DFT results

[r2SCAN] NiPtY [P-62m], (10-10) slab, thickness t = 11.7 Å: density of states within about 0.2 eV of the Fermi energy = 0.659 states/eV per atom
[r2SCAN] ScZnSn [Pnma], (010) surface, 4.3 Å film: density of states within about 0.2 eV of the Fermi energy = 0.907 states/eV per atom
[LDA] Ni3Sb [I4/mmm], (100) slab, thickness t = 5.5 Å: density of states within about 0.2 eV of the Fermi energy = 1.393 states/eV per atom
[PBEsol] SrCuO2 [Cmcm], (100) surface, 7.2 Å film: density of states within about 0.2 eV of the Fermi energy = 0.232 states/eV per atom